## AlGa3O6 [R3], In substituting for Al, 1 in 4
DFT-PBEsol results
energy of substitution: 4.37 eV

## alpha-Ta2C, neutral V(C), cell size N_atoms = 27
optB88-vdW results
DOS near E_F (about ±0.4 eV): 0.408 states/eV per atom

## Cu [Fm-3m], Al substituting for Cu, 1 in 27
DFT-r2SCAN results
remark: doubtful: the k-mesh, or the interpolation on it, may be too coarse
DOS near E_F (about ±0.4 eV): 0.318 states/eV per atom

## MnZnTe2 [P-3m1], (10-10) surface, 14.2 Å film
DFT-PBE results
DOS near E_F (about ±0.2 eV): 0.353 states/eV per atom
spin polarization around the Fermi energy: 9.38 %
maximum site-projected spin moment: 4.231 Bohr magnetons

## MgSn4GeO6 [Pmm2], N substituting for O (next to 2 Mg), 1 in 12
optB88-vdW results
remark: doubtful: it includes the strain energy of another functional's geometry
energy of substitution: 4.33 eV

## MgHgSeTe [R3m], (11-20) facet, 8.9 Å thick film
WC results
remark: doubtful: it includes the strain energy of another functional's geometry
surface formation energy: 0.27 J/m^2

## Ta2VC3 [Immm], (001) facet, 13.7 Å thick film
DFT (LDA) results
average distance from each atom to its closest neighbor: 2.112 Å
slab thickness d between the centres of the outermost atoms: 12.15 Å
shortest interatomic distance: 2.045 Å

## ordered In0.8Ga0.2P [Cm], neutral V(In) (site 2 of 4), cell size N_atoms = 30
DFT-PBE results
average outward breathing displacement of the defect's nearest neighbours: -0.220 Å
max. displacement of host atoms: 0.227 Å